Task: estimate the optB88-vdW//rev-vdW-DF2 result for the reaction 23/2 NiAl(s) + Ni(iPr-dad)2(g) → 5/2 Ni5Al3(s) + 4 AlN(s) + 8 C(s) + 8 CH4(g) (iPr-dad: 1,4-diisopropyl-1,4-diazabutadiene) (remark: this method missed its lab check, putting depositions too far uphill).
Answer: ZPE-uncorrected reaction energy (electronic energies only) -14.22 eV, reaction free energy at 200 °C with each gas at 1 bar -18.79 eV, reaction free energy at 300 °C with each gas at 1 bar -19.60 eV and reaction free energy at 400 °C with each gas at 1 bar -20.38 eV

Task: estimate the ωB97X-D3(BJ) result for gaseous SiF3Cl⁺ (doublet, cation of: chlorotrifluorosilane).
Answer: Hirshfeld charge of the silicon atom 0.79 e, Hirshfeld partial charge on each fluorine atom -0.10 e, Hirshfeld charge of the chlorine atom 0.52 e, Hirshfeld spin population on the Si atom 0.03, Hirshfeld spin density on each fluorine atom 0.00 and Hirshfeld spin population on the Cl atom 0.95